{"formula": "Pb2Hg2SeS3", "sg": "P3m1", "xc": "DFT (PBEsol)", "directionally averaged hole effective mass (harmonic mean) [mₑ]": 0.736, "alloy formation enthalpy from the P3m1 parent compounds PbHgS₂ and PbHgSe₂ [meV/atom]": 3.417}
{"formula": "tetragonal ZnSnSb₂ (zinc tin antimonide)", "sg": "I-42d", "case": "aluminum substitutional on tin (Al_Sn), 1 in every 8 substituted", "xc": "DFT (PBEsol)", "substitutional energy [eV]": -0.08}
{"formula": "Ag6GaSn", "sg": "P4/mmm", "case": "Pd substituting for Ag (next to 8 Ag and 4 Ga), 1 in 24", "xc": "HSEsol", "density of states N(E) averaged over approximately E_F ± 0.4 eV [states/eV per atom]": 0.259}
{"formula": "SnAs", "case": "(110) film, about 12 Å thick", "xc": "r2SCAN meta-GGA", "work function Φ [eV]": 4.60}
{"formula": "monoclinic Si8 Ti3 V1", "sg": "C2", "case": "gallium substitutional on silicon (Ga_Si) (site 5 of 6), 1 in every 24 substituted", "xc": "HSE06 hybrid DFT", "substitutional energy [eV]": -0.07}
{"formula": "Ti4Mo3", "sg": "Cm", "case": "(010) surface, 4.7 Å film", "xc": "HSE06 hybrid DFT", "calculated energy band gap [eV]": 0.00}
{"formula": "CoNiCu3Al5", "sg": "P4mm", "case": "(110) surface, 8.2 Å film", "xc": "DFT (PBEsol)", "surface formation energy [J/m2]": 1.50}
{"formula": "C15 TaV₂", "xc": "PBEsol+DMFT", "largest local d moment surviving at long times in the paramagnet [μ_B]": 0.207, "largest unscreened (instantaneous) d-shell local moment [μ_B]": 1.869, "quasi-particle mass in units of the bare band mass": 1.163}
{"formula": "rhombohedral Co3 Cu4", "sg": "R-3m", "case": "nickel substitutional on cobalt (Ni_Co) (site 2 of 2), 8.33% Ni doping", "xc": "DFT (PBEsol)", "density of states N(E) averaged over approximately E_F ± 0.4 eV [states/eV per atom]": 0.916, "near-E_F spin polarization [%]": -58.09, "net spin magnetisation per cell [μ_B]": 17.41, "maximum local spin moment [μ_B]": 1.606}
{"formula": "orthorhombic ordered W₀.₅Mo₀.₅Se₀.₅Te₁.₅", "sg": "Pmn2₁", "case": "atomically thin sheet, 2-layer stack", "xc": "rVV10", "energy of cleavage [J/m2]": 0.48}
{"formula": "tetragonal ordered Zr₃In₀.₇₅Ga₀.₂₅", "sg": "P4/mmm", "case": "neutral indium vacancy (V_In) (site 2 of 2), 32 atoms per supercell", "xc": "r2SCAN meta-GGA", "density of states N(E) averaged over approximately E_F ± 0.4 eV [states/eV per atom]": 0.941}
{"formula": "BaSrNiSbO6", "sg": "F-43m", "xc": "optB88-vdW", "remark": "doubtful: the cell and its end members may not have kept one structure", "alloy formation enthalpy from the Fm-3m parent compounds Ba₂NiSbO₆ and Sr₂NiSbO₆ [meV/atom]": 8.247}
{"formula": "ScCuSe2", "sg": "P3m1", "case": "(11-20) surface, 7.8 Å film", "xc": "HISS", "calculated minimum direct band gap [eV]": 2.729}
{"formula": "rhombohedral Nb1 S4 W1", "sg": "R3m", "case": "neutral antisite niobium on the tungsten sublattice (Nb_W) (site 1 of 2), 36 atoms per supercell", "xc": "r2SCAN meta-GGA", "density of states N(E) averaged over approximately E_F ± 0.4 eV [states/eV per atom]": 0.443}
{"formula": "Cu6InGa", "sg": "P-6m2", "case": "neutral Ga-on-Cu antisite (site 2 of 2), 24-atom cell, from the pure elements", "xc": "r2SCAN+D4", "formation energy E_f [eV]": 0.08}
{"formula": "Pt2NiGa", "sg": "P4/mmm", "case": "neutral Pt-on-Ga antisite, 32-atom cell", "xc": "r2SCAN meta-GGA", "density of states N(E) averaged over approximately E_F ± 0.4 eV [states/eV per atom]": 0.646, "near-E_F spin polarization [%]": -46.68, "net spin magnetisation per cell [μ_B]": 8.35, "maximum local spin moment [μ_B]": 0.770}